First-principles data

orthorhombic CdCl4Tl2 [Pbam]; r²SCAN+rVV10; computed band gap 3.21 eV
BaScPd [P4/nmm]; DFT-r2SCAN; shear modulus 6.1 GPa; Young's modulus 16.2 GPa; Poisson ratio 0.33; density 4.84 g/cm³; hydrostatic bulk modulus 11.2 GPa; universal anisotropy index 2.5
monoclinic Co4Fe5Ge [C2/m]; DFT-r2SCAN; states at the Fermi level 0.30 per eV per atom
KAcCu2H6 [C2/c]; DFT-r2SCAN; volume 14.7 Å³/atom
cubic F6IrK2Li [Fm-3m]; DFT-r2SCAN; elastic constant (C11) 89.1 GPa; elastic constant (C12) 40.2 GPa; elastic constant (C44) 24.9 GPa
monoclinic CuF5Sc [C2/c]; DFT-r2SCAN; electron mass (at 2° from [101]) 19 m_e; electron mass (at 14° from [10−1]) 33 m_e
triclinic C16H18OS [P-1]; r²SCAN+rVV10; quadrupole coupling size (S) 31.3 MHz; highest NQR line (S) 16.0 MHz
monoclinic BaGaNbO5 [C2/c]; DFT-r2SCAN; hole mass (at 7° from [101]) 2.7 m_e; hole mass (at 11° from [10−1]) 3.1 m_e; hole mass (along b) 7.5 m_e
tetragonal AuCaIn2Pt [P4/nmm]; DFT-r2SCAN; width of hyperbolic range 0.00 eV; mean interband ε2 from 800 to 2500 nm 44
tetragonal AsCa2Ni4Sb3 [P-4m2], 121Sb Mössbauer spectrum; DFT-r2SCAN; mean isomer shift against InSb 1.50 mm/s
cubic F6VZr [Fm-3m]; r²SCAN+SOC; orbital moments (spins along c, Zr) -0.002 μB; orbital moments (spins along c, V) -0.029 μB; orbital moments (spins along a, Zr) 0.000 μB; orbital moments (spins along a, V) -0.029 μB
orthorhombic Au3In4Pd4 [Immm]; DFT-r2SCAN; colour CIELAB (L*) 83; colour CIELAB (a*) 0.00; colour CIELAB (b*) 10; colour CIELAB (C*) 10
MnCu8 [I4/mmm]; DFT-r2SCAN; energy of formation 0.00 eV/atom
monoclinic CaGaNbO5 [C2/c]; r²SCAN shifted to the HSE06 gap; refractive index at 589 nm (along b) 2.02; refractive index at 589 nm (nearly perpendicular to the bc plane) 2.04; refractive index at 589 nm (at 9° from c) 2.06
monoclinic Am2C3N6 [C2/m]; DFT-HSE06; computed band gap 2.06 eV
tetragonal Mn2Pt3Zn [P4/mmm]; DFT-r2SCAN; states at the Fermi level 0.20 per eV per atom
tetragonal Cs2F7Mn2Rb [I4/mmm]; DFT-HSE06; computed band gap 5.34 eV
rhombohedral Ta3WZr2 [R-3m]; DFT-r2SCAN; field gradient Vzz (Zr) 3.56 ×10²¹ V/m²; field gradient's asymmetry (Zr) 0.00; quadrupole coupling size (Zr) 15.2 MHz; highest NQR line (Zr) 4.55 MHz; field gradient Vzz (Ta) 8.23 ×10²¹ V/m²; field gradient's asymmetry (Ta) 0.37
rhombohedral Cu3InSc4 [R-3m]; DFT-r2SCAN; shear modulus 38.0 GPa; Young's modulus 99.7 GPa; Poisson ratio 0.31; density 5.49 g/cm³; hydrostatic bulk modulus 88.7 GPa; universal anisotropy index 0.76
rhombohedral barium tetrahydroaluminate [R-3m]; DFT-r2SCAN; computed least direct gap 4.57 eV
orthorhombic AlInSn2Sr3 [Imm2]; DFT-r2SCAN; volume 33.0 Å³/atom
hexagonal CuP2PtSr2 [P-6m2]; DFT-r2SCAN; reflectance (450 nm) 29 %; reflectance (550 nm) 37 %; reflectance (633 nm) 33 %; reflectance (650 nm) 34 %
BaIn2P2 [P63/mmc]; r²SCAN+rVV10; energy of formation -0.76 eV/atom
TiFeSi [P-62m]; DFT-r2SCAN; shear modulus 101 GPa; Young's modulus 251 GPa; Poisson ratio 0.24; density 5.53 g/cm³; hydrostatic bulk modulus 158 GPa; universal anisotropy index 1.2; vs experiment: TiFeSi (ordered Fe2P-type superstructure, orthorhombic, Ima2): density 5.51 g/cm³ (X-ray density)